Simulation summary

Within transition-state theory on CCSD(T)//PBE0-D3(BJ), the gas-phase reaction BH2F → BH + HF (remark: not checked against measurements) is found to have a log10 of the high-pressure-limit rate constant in s⁻¹ at 200 °C of -38.2, a log10 of the high-pressure-limit rate constant in s⁻¹ at 300 °C of -29.0 and a log10 of the high-pressure-limit rate constant in s⁻¹ at 400 °C of -22.6. one Ti atom on free-standing graphene with a trivacancy was studied in rev-vdW-DF2 on r2SCAN+rVV10 geometries (remark: the same calculation in r2SCAN+rVV10 missed its lab check), where its adsorption energy at the most stable site, relative to the isolated atom (positive = bound) equals 8.30 eV and its energy at the most stable site relative to an adatom on the pristine sheet equals -6.54 eV. Within ωB97M-V/C-PCM//B3LYP-D4, the aqueous cleavage of the Zn-O bond of Zn(OH)(H2O)2-OZn(OH)(H2O)2 (a cluster model of an oxide of In, Ga, Zn or Sn, such as IGZO or ITO) by HO2⁻ (keeping its O-O bond) (3 further explicit waters, etchant at 1 mol/L, a path on which the metal first binds the new group) (remark: this method missed its lab check; includes the metal's uptake of water; the metal may hold too few waters; forms with a further bridge, which can be much lower, were left out) is found to have a reactant-complex free energy at 25 °C, referenced to the free reactants of -48.4 kJ/mol, an activation free energy ΔG‡ from the isolated reactants to TS1 at 25 °C (H transfer with formation of the Zn-O bond) of -29.9 kJ/mol, a ΔG of the intermediate vs. separated reactants (bond intact, new ligand other than H2O on the metal, 25 °C) of -43.6 kJ/mol, a Gibbs free energy change ΔG on going from the separated reactants to the second TS (Zn–O scission) at 25 °C of -18.2 kJ/mol and a Gibbs energy ΔG of the post-reactive complex relative to the reactants at infinite separation (25 °C) of -27.4 kJ/mol. oxygen vacancy in amorphous Ga–Zn–O (Ga:Zn = 5:1) (number of atoms: 174, sample index: 1, Fermi level: CBM, reference: ½O2) was studied in HISS (remark: a learned potential made the glass; not checked against measurements; corrected for the glass's own relaxation; a lower path may be missing), where its formation plus migration energy for long-range diffusion, from the lowest-energy site, charge state +2 equals 6.31 eV. Within r2SCAN on HSE06 geometries, boron on a lattice site complexed with an interstitial manganese atom in Si-I (charge +1, spin 5/2, about C3v symmetry, nucleus: Si with 4 Si at 2.35 to 2.36 Å, 4.64 Å from the atom with the most spin, mean of 3 alike) is found to have a net unpaired spin inside the atomic Voronoi polyhedron of 0.010 electrons. gaseous Ru(CO)(PH3) (name: carbonyl(phosphine)ruthenium) was studied in ωB97M-V//ωB97X-D3(BJ) (remark: not checked against measurements; unsure, as CCSD(T) disagrees), where its negative-ion vertical detachment energy equals 1.09 eV. Within r2SCAN, an added sodium atom in amorphous SiO2 of low density (charge state +1, averaged over cells) (remark: the glass is a bond-switching model) is found to have an atoms-in-molecules charge of Na at the migration TS of 0.94 e, a net spin moment at the migration saddle point of 0 Bohr magnetons, a closest-atom distance from Na in the transition-state configuration for migration of 2.43 Å and a saddle-point strain energy of the amorphous network during migration of 0.34 eV. the reaction Sb(OH)2(g) + e⁻ → Sb(OH)(g) + OH⁺(g) + 2e⁻ was studied in B2GP-PLYP-D3(BJ)//ωB97X-D3(BJ) (remark: not checked against measurements), where its thermochemical onset at 0 K equals 16.31 eV.